Task: estimate the r2SCAN result for an O vacancy with added H and Cl near the interface of Si4O5N2 on Si(001) (0.3 Å deep in a-Si4O5N2, measured from interface 1) (remark: one site in one model; its depth differs with its charge; not checked against measurements).
Answer: energy released on binding free H and Cl atoms, with the system held at charge 0 throughout 5.37 eV, binding energy (positive if bound) relative to a free H atom and a free Cl atom (Fermi level at the VBM of Si) 5.37 eV, binding energy (positive if bound) relative to a free H atom and a free Cl atom (Fermi level at mid-gap of Si) 5.37 eV and binding energy (positive if bound) relative to a free H atom and a free Cl atom (Fermi level at the CBM of Si) 5.37 eV

Q: What does PW6B95-D3(BJ)//ωB97X-D3(BJ) give for the vapor-phase exchange reaction [Rh(hfac)(CO)2] + AlH(CH3)2 → RhH(CO)2 + [Al(hfac)(CH3)2] (hfac: hexafluoroacetylacetonate) (remark: not checked against measurements)?
A: The enthalpy change at 298 K from the separated reactants to the singlet activated complex of step 2 of 2 is -123.5 kJ mol⁻¹.

Q: What does ωB97M-V//ωB97X-D3(BJ) give for the insertion CrO2Cl2(g) + SiF2(g) → CrO2(SiClF2)Cl(g)?
A: The Eckart tunneling correction factor for the highest transition state at 100 °C is 1, the Eckart tunneling correction factor for the highest transition state at 200 °C is 1, the Eckart tunneling correction factor for the highest transition state at 300 °C is 1 and the Eckart tunneling correction factor for the highest transition state at 400 °C is 1.

Task: estimate the HSE06 on r²SCAN+rVV10 geometries result for a free-standing (111) film of 2 cation layers cut from polar orthorhombic (Pca21) Hf0.5Zr0.5O2 (polar axis c, Hf and Zr in alternate planes, with 4 H2O taken up on each face and 1 × (H⁺ taken off on the positive face and H⁺ added on the negative face) per 45 Å² cell) (remark: not checked against measurements; some molecules are loosely bound and turn easily; sensitive to the arrangement of H; the k-mesh can miss a band edge).
Answer: EA of the positively polarized surface 1.40 eV

Q: What does r2SCAN give for an O atom (bonded to 2 Ga and 1 Zn; 3.67 Å from the defect) at an O vacancy with one H 2.8 Å away (charge -1; as H on metal; the missing O was bonded to 2 Ga and 1 Zn; the metals nearest to the vacant site are Ga at 1.5 Å, Ga at 1.5 Å, Zn at 2.6 Å, Ga at 3.5 Å and Zn at 3.5 Å) in amorphous ternary oxide containing gallium and zinc in a mole ratio of 2 to 1 (remark: such values missed their lab check; a learned potential made the glass; metals trap two of the electrons)?
A: The nuclear quadrupole coupling constant C_Q of ¹⁷O is 4.26 MHz and the quadrupolar asymmetry is 0.23.

Task: estimate the r²SCAN on HSE06 geometries result for a Zr atom occupying an In lattice site next to a Zn atom occupying an In lattice site in bixbyite In2O3 (space group Ia-3) (charge +1, spin 1/2, on the In site with 6 O at a mean 2.19 Å and the In site with 6 O at a mean 2.19 Å, about C1 symmetry, nucleus: Zr with 6 O at 2.06 to 2.19 Å, part of the defect, 6.17 Å from the atom with the most spin) (remark: the isotropic part lacks core polarization; in a test radical the isotropic part was over 25% off the all-electron value).
Answer: Zr-91 spin-dipolar hyperfine constant A_dip (A∥ = A_iso + 2A_dip) -0.13 MHz

Q: What does rev-vdW-DF2 give for SiH3SiH2SiH2 adsorbate on the Si-terminated (111) surface of CoSi2 precovered with 3.4 C₂H₅C₅H₄ per nm² (periodic surface cell of 1.49 square nanometres) (remark: the layer has a lower arrangement that the search missed)?
A: The shortest Si-Co distance (adsorbate Si, surface Co) is 2.33 Å, the shortest Si_ads–Si_surf distance is 2.61 Å, the longest Si-H bond length in the adsorbate is 1.53 Å and the length of the longest Si-Si bond within the adsorbed species is 2.38 Å.

Q: What does ωB97X-D3(BJ) give for the product complex of the gas-phase ligand exchange PtH(CH3)(cod) + BH3 → PtH2(cod) + BH2CH3 (singlet; cod: 1,5-cyclooctadiene)?
A: The d(Pt–C) for the bond broken by the reaction is 3.47 Å, the Mayer bond order of the Pt–C bond broken in the reaction is 0.00, the d(B–H) for the bond broken by the reaction is 1.33 Å, the Mayer bond order of the B–H bond broken in the reaction is 0.56, the Pt–H separation for the bond created by the reaction is 1.82 Å and the MBO(Pt–H) for the bond formed during the reaction is 0.36.

Q: What does r2SCAN give for Mg on Al's site in Ti2AlC (space group P63/mmc) (remark: not checked against measurements)?
A: The dissolution energy of Mg with elemental bulk Mg and Al as reference states is 1.23 eV.

Task: estimate the r2SCAN result for ZnSe (F-43m) with Na on 6.25% of the Zn sites (1.4×10²¹ cm⁻³) (periodic array of neutral dopants, at the undoped r2SCAN lattice) (remark: not checked against measurements).
Answer: spin-orbit correction to the Fermi level's depth below the valence band maximum of the undoped host with rigid bands at the same hole density 0.102 eV

Q: What does binary-encounter-Bethe (BEB) theory on G0W0 levels//ωB97X-D3(BJ) give for gaseous Ti(OEt) (name: ethoxotitanium) (remark: not checked against measurements; a ground state's spin is unsure)?
A: The total electron-impact ionization cross section at 8 eV is 0.600 Å², the total electron-impact ionization cross section at 10 eV is 1.39 Å², the total electron-impact ionization cross section at 12 eV is 2.39 Å², the total electron-impact ionization cross section at 15 eV is 3.93 Å², the total electron-impact ionization cross section at 20 eV is 6.61 Å² and the total electron-impact ionization cross section at 30 eV is 10.1 Å².

Q: What does HISS give for the O interstitial near the SiO2/4H-SiC(1-100) interface (d = 0.1 Å from interface 2 into a-SiO2, bonding: 3 Si (q = +2), 2 Si (q = -2)) (remark: one site in one model; includes a wider rearrangement of the stack; the defect moves or rebonds away from this site; its depth differs with its charge; the same calculation in HSE06 missed its lab check)?
A: The (+2/+1) charge transition level above the VBM of 4H-SiC is 1.05 eV.

Task: estimate the r²SCAN+rVV10 + harmonic transition-state theory on rescaled r²SCAN geometries and vibrations result for Cl migration by the interstitial mechanism in NbB2 (space group P6/mmm) (in the fastest direction, along [001], under 1 bar each of HCl and H2, as if the solution stayed dilute and no compound formed) (remark: not checked against measurements; the real crystal is probably full of vacancies, unlike this ideal one; the small cell strains the interstitial, raising its energy; the small cell strains the saddle, raising its energy).
Answer: log10 permeability in atoms/(m·s) at 100 °C -157.3, log10 permeability in atoms/(m·s) at 400 °C -79.6 and log10 permeability in atoms/(m·s) at 800 °C -43.5

Q: What does PBEsol ΔSCF on r²SCAN+rVV10 geometries give for a C atom (in C4H10GaO3; bonded to 3 H and C) of the adsorbed product of the step O-GaEt2* + O3 → O-GaEt(CH2CH2-OOOH)* (earlier: GaEt3 binds at O-H and loses Et as C2H6) on α-cristobalite SiO2(101) with 4.9 single silanols per nm² (coverage 0.61 per nm²) (remark: its lab check passed, but had no case like this; the product may have lower forms)?
A: The C 1s core-level binding energy (CLBE, from the surface's pre-adsorption vacuum level, aligned to one measured peak) is 290.19 eV.

Task: estimate the B3LYP-D4/C-PCM result for aqueous-phase Si–C scission by NH2O⁻ in the SiF3-CH2SiH3 cluster model of SiC or SiCO (microsolvated by 3 extra waters, 1 mol/L etchant, associative route) (remark: this method missed its lab check).
Answer: ΔG(lower → upper point) at T = 25 °C using the barrier-determining pair from ωB97M-V 138.3 kJ mol⁻¹

Q: What does r2SCAN give for an In atom (bonded to 6 O; to 5 O without the defect; 3.92 Å from the defect) at interstitial H (charge -1; as H on metal; nearest metals Zn at 1.6 Å, Zn at 1.7 Å, Zn at 2.4 Å, Zn at 2.5 Å and In at 3.1 Å) in amorphous ternary oxide containing indium and zinc in a mole ratio of 1 to 5 (remark: such values missed their lab check, which had only other elements; a learned potential made the glass; usually not the lowest form at this charge)?
A: The ¹¹⁵In NMR quadrupolar coupling parameter C_Q is -119 MHz and the quadrupolar asymmetry is 0.58.